Calculated properties

Crystal & Symmetry & Case & Theory & Result \\
\hline
trigonal Co2 Fe1 Hf3 & P$\bar{3}$m1 & +6.75% shear, axes [11$\bar{2}$0] and [1$\bar{1}$00] & GGA-PBEsol & mean density of states in a window of roughly ±0.4 eV centred on E$_F$ 0.798 states/eV per atom; spin polarization near E$_F$ 8.63 %; maximum spin magnetic moment on a single atom 0.759 Bohr magnetons; elastic strain energy 14.39 meV atom⁻¹; shear stress component 4.407 GPa \\
MoSn2 & Fddd & - & SCAN+rVV10 & mean density of states in a window of roughly ±0.4 eV centred on E$_F$ 0.477 states/eV per atom \\